Computed values

* MnCuLiCl₄ (space group #74): r²SCAN+U copper 3d occupation number per atom 9.9, occupied Cu 3d band center relative to the valence band maximum -0.43 eV, manganese 3d occupation number per atom 5.2, occupied Mn 3d band center relative to the valence band maximum -4.29 eV, chlorine 3p occupation number per atom 5.7, occupied Cl 3p band center relative to the valence band maximum -4.21 eV
* In₃AgPt₂Y₂La (space group #38): DFT-r2SCAN lanthanum 5d occupation number per atom 2.2, occupied La 5d band centre relative to EF -2.51 eV, lanthanum 4f occupation number per atom 0.2, occupied La 4f band centre relative to EF -1.89 eV, yttrium 4d occupation number per atom 2.0, occupied Y 4d band centre relative to EF -2.44 eV
* Pt₃Pd₆Fe (space group #11): DFT-r2SCAN iron 3d occupation number per atom 6.3, occupied Fe 3d band centre relative to EF -4.02 eV, palladium 4d occupation number per atom 9.3, occupied Pd 4d band centre relative to EF -2.90 eV, platinum 5d occupation number per atom 9.0, occupied Pt 5d band centre relative to EF -2.97 eV
* Zr2Ni3CuIn2 (space group P3m1): DFT-r2SCAN zirconium 4d occupation number per atom 3.1, occupied Zr 4d band centre relative to EF -2.30 eV, nickel 3d occupation number per atom 8.8, occupied Ni 3d band centre relative to EF -1.93 eV, copper 3d occupation number per atom 9.7, occupied Cu 3d band centre relative to EF -3.47 eV